DFT-HSE06 predicts that Y2ZnIn [P4/mmm] (+1.2% uniaxial strain along [001]) (remark: without LO-TO splitting) has a maximum zone-center phonon frequency (no LO-TO splitting) of 152 cm^-1.
PET-MAD-S 1.6 (machine-learned potential) gives CdZn3TeS3 [Amm2] a V/N of 23.2 Å^3/atom.
DFT-PBEsol gives Sr4PbTe5 [I4/mmm] a ΔEf of -1.46 eV/atom.
LAK predicts that KNCO [R3m] has a V/N of 18.9 Å^3/atom.
OFR2 predicts that Co2Si [Fm-3m] (+2% biaxial strain in the (001) plane) has a total magnetic moment per atom of 0.15 Bohr magnetons per atom.
DFT-HSE06 gives InAl3N4 [P3m1] (at 8 GPa) a computed band gap of 2.69 eV.
HSE06+SOC predicts that NaGdSe2 [R-3m] has a total magnetic moment per atom of 1.74 Bohr magnetons per atom.
DFT-HSE06 gives CaRuCoSi2 [I-4m2] an electronic DOS in a window of about ±0.2 eV centered on the Fermi energy of 0.367 states/eV per atom.